DFT results

Calculations on a surface Hf atom (bonded to 6 O, and to Cl of the adsorbate; 1.3 Å below the adsorbate-free surface's top heavy atom) beside reacted GeCl4 (split into Cl3Ge (on O) and Cl (on Hf)) on amorphous HfO<sub>2</sub> bearing 6.7 OH groups per square nanometer (coverage 0.84 per nm²) with r²SCAN ΔSCF on r²SCAN+rVV10 geometries (remark: its lab check passed, but had no case like this; one small patch, and a learned potential made the glass; its calibration, in a metal, may not carry over; other products may be lower; less sure for a transition metal in a compound) yield a core-level Hf 4f7/2 binding energy (from the vacuum level of the adsorbate-free surface, calibrated to one measured line) of 21.42 eV.